Within optB88-vdW, a neutral Zr vacancy defect (VZr) (site 1 of 3) in HfZr5N6 [No. 187] (36-atom cell) is found to have a density of states within about 0.4 eV of the Fermi level of 0.272 states/eV per atom.
Within PBEsol, neutral antisite Se on the Ta sublattice (SeTa) in WTaSe4 [No. 187] (24-atom cell) is found to have a density of states within about 0.4 eV of the Fermi level of 0.221 states/eV per atom.
Within PBEsol, a Ga dopant on a Si site (GaSi) (site 3 of 4) in HfTiSi4 [No. 38] (12.5% Ga) is found to have a density of states within about 0.4 eV of the Fermi level of 0.248 states/eV per atom.
Within PBEsol, ThAl3 [No. 194] is found to have a density of states within about 0.4 eV of the Fermi level of 0.505 states/eV per atom.
Within r2SCAN, a substitutional Cd atom (CdZn) in hcp zinc (1 in 36) is found to have a density of states within about 0.4 eV of the Fermi level of 0.192 states/eV per atom.
Within LAK, CaF2-type cobalt disilicide is found to have a density of states within about 0.4 eV of the Fermi level of 0.333 states/eV per atom.
A Ge dopant on a Si site (GeSi) (next to 2 Si and 4 Ti) in ZrTi3Si8 [No. 38] (12.5% Ge) was studied in PBEsol, where its density of states within about 0.4 eV of the Fermi level equals 0.291 states/eV per atom.
SnGeCSi5 [Amm2] was studied in PBE (remark: doubtful: the average over energy may be far from the value at the Fermi level itself, and can even change the other way), where its density of states within about 0.4 eV of the Fermi level equals 0.269 states/eV per atom.
Within PBE, Bi substituting for S in shandite Rh3Sn2S2 [R-3m] (1 in 8) (remark: doubtful) is found to have a density of states within about 0.4 eV of the Fermi level of 0.461 states/eV per atom.
Ti2Co3GeSi3 [Amm2] was studied in PBE, where its density of states within about 0.4 eV of the Fermi level equals 0.767 states/eV per atom.
Within LDA+SOC, Zr2N [No. 136] is found to have a density of states within about 0.4 eV of the Fermi level of 0.539 states/eV per atom.
A neutral Re interstitial (Re_{i}) in hcp rhenium [No. 194] (48-atom cell) was studied in r2SCAN, where its density of states within about 0.4 eV of the Fermi level equals 0.693 states/eV per atom.
Within PBE, Nb substituting for Re in ReO3 [P6322] (under +1.5% of biaxial strain in the (0001) plane, 25% Nb) is found to have a density of states within about 0.4 eV of the Fermi level of 0.257 states/eV per atom.
Within PBEsol, a C dopant on a N site (C_{N}) (next to 2 Ta and 4 V) in TaNbVN3 [No. 38] (16.7% C) (remark: doubtful) is found to have a density of states within about 0.4 eV of the Fermi level of 0.322 states/eV per atom.
Within r2SCAN+rVV10, TiMo2SnS8 [No. 12] is found to have a density of states within about 0.4 eV of the Fermi level of 0.476 states/eV per atom.
Within PBE, CsCl-type CoFe (remark: doubtful) is found to have a density of states within about 0.4 eV of the Fermi level of 0.684 states/eV per atom and a spin polarisation near the Fermi level of -58.21 %.